Calculated properties

Compound	Space group	Case	Functional	Remark	Calculated band gap [eV]	expt.
HfNbAg	P4/nmm	-	HSEsol+SOC	-	0.0	-
FFeO₃Te	No. 14	(001)-oriented surface, film thickness 18.5 Å	DFT (r2SCAN)	not the ground state	0.9	-
AgAl₃Ti₂	No. 65	(010)-oriented surface, film thickness 12.4 Å	hybrid DFT (HSE06)	-	0.0	-
InPtZn	No. 216	(110)-oriented surface, film thickness 4.3 Å	DFT-PBEsol	-	0.0	-
Co3Si	I4/mmm	(100) surface, 7.1 Å film	BLYP	-	0.0	bulk Co3Si (phase not stated): band gap 0 eV (metallic, no gap)
AgGaInLa	No. 216	(110)-oriented surface, film thickness 5.0 Å	hybrid DFT (HSE06)	doubtful: the gap is so narrow that the bands may be crossed or inverted	0.1	-
NbPdSi	No. 62	-	HISS	-	0.0	-
HgGa2Se2	-	(010) film, about 9 Å thick ({11-20} on the underlying hexagonal axes)	TASK	-	1.7	-
PtNi2Te3S3	R3	-	rev-vdW-DF2	-	0.0	-
GaPd₂Sr	No. 194	(101̄0)-oriented surface, film thickness 7.5 Å	HSEsol	-	0.0	-
Pt₂Te	No. 194	(0001)-oriented surface, film thickness 4.3 Å	r2SCAN+SOC	-	0.0	-
BiGaSn₂	No. 122	-	hybrid DFT (HSE06)	-	0.0	-
IrRh₂Zn	No. 119	-	rVV10	-	0.0	-
Co₂NiRu	No. 160	(112̄0)-oriented surface, film thickness 3.8 Å	PBEsol+DMFT	-	0.0	-
PtCuGa4	P4/mmm	-	HISS+SOC	-	0.0	-
Al₅Ni₂TaTi₂	No. 127	(100)-oriented surface, film thickness 12.9 Å	hybrid DFT (HSE06)	-	0.0	-
C₄NbZr₄	-	(001)-oriented film, thickness t ≈ 9 Å (ordered-cell indices)	optB88-vdW	-	0.0	-
Cu₆NiPt₅	No. 71	(001)-oriented surface, film thickness 11.4 Å	DFT-PBEsol	-	0.0	-
ordered GaAs₀.₄Sb₀.₆	No. 119	(100)-oriented surface, film thickness 6.3 Å	r2SCAN+rVV10	doubtful: the gap is so narrow that the bands may be crossed or inverted	0.1	-
TiSTe	R-3m	sheet, 1 layer	rVV10	-	0.0	-
Cs2TlVSe4	I-42m	(100) surface, 12.7 Å film	DFT (LDA)	-	1.2	-
NiRu₂Y₃	No. 123	(110)-oriented surface, film thickness 9.5 Å	hybrid DFT (HSE06)	-	0.0	-
Sc2Rh3Ga	P-3m1	(10-10) surface, 7.6 Å film	vdW-DF2	-	0.0	-
Cu₂GeSTe₂	No. 8	-	hybrid DFT (HSE06)	-	0.0	-